Computed values

compound	case	method	result
aqueous [Cu(CH4N2O)(H2O)2]⁺	distorted T-shaped, singlet, ligand bound by 1 carbonyl O; ligand, in any protonation state: urea	ωB97M-V/SMD//B3LYP-D4 with no outer waters	Cu charge in Knizia's intrinsic atomic orbital scheme 0.74 e; intrinsic atomic orbital charge on the urea ligand 0.09 e; average H2O ligand charge (IAO) 0.08 e; highest IAO charge on any H atom 0.442 e
aqueous [Cu(NO3)(H2O)3]	tetrahedral, singlet, ligand bound by 1 O; ligand, in any protonation state: nitrate	ωB97M-V/SMD//B3LYP-D4 with no outer waters	Cu charge in Knizia's intrinsic atomic orbital scheme 0.75 e; IAO charge on the NO3 ligand -0.88 e; average H2O ligand charge (IAO) 0.04 e; highest IAO charge on any H atom 0.431 e
water-solvated [Cu(CN)(H2O)3] complex	roughly tetrahedral, singlet, ligand bound by 1 C; ligand, in any protonation state: cyanide	ωB97M-V/SMD//B3LYP-D4 with no outer waters	Cu charge in Knizia's intrinsic atomic orbital scheme 0.68 e; IAO charge on the CN ligand -0.82 e; average H2O ligand charge (IAO) 0.05 e; highest IAO charge on any H atom 0.426 e
aqueous [Cu(C6H5O7)(H2O)]²⁻	roughly tetrahedral, singlet, ligand bound by 1 alcohol OH and 2 carboxyl O, protonated at coordinated alcohol O; ligand, in any protonation state: citrate	ωB97M-V/SMD//B3LYP-D4 with no outer waters	Cu charge in Knizia's intrinsic atomic orbital scheme 0.73 e; intrinsic atomic orbital charge on the citrate ligand -2.82 e; intrinsic atomic orbital (IAO) charge of the aqua ligand 0.09 e; highest IAO charge on any H atom 0.436 e